DFT results

| compound | symmetry | method | result |
|---|---|---|---|
| monoclinic nickel manganese molybdenum nitride (Ni3Mn2Mo3N8) | Cm | r2SCAN | theoretical density 7.59 g cm⁻³; energy relative to the most stable decomposition products 48 meV per atom; cohesive energy Ec 5.09 eV atom⁻¹; density of states at the Fermi level 0.09 per eV per atom |
| Ge3TeSe2 | Pnma | r2SCAN | theoretical density 5.25 g cm⁻³; energy relative to the most stable decomposition products 56 meV per atom; cohesive energy Ec 3.29 eV atom⁻¹ |